Calculated properties

crystal & case & theory & remark & ε(+1/0) − E$_{VBM}$, GaN [eV] \\
\hline
interstitial H near the interface of SiO$_{2}$ on the polar faces of GaN & 4.8 Å inside GaN from interface 2, where its N face (000$\bar{1}$) meets SiO$_{2}$, charge +1 geometry bonded to 1 N, charge -1 geometry bonded to 3 Ga & TASK & one site in one model; one charge is only metastable; the same calculation in HSE06 missed its lab check & 3.41 \\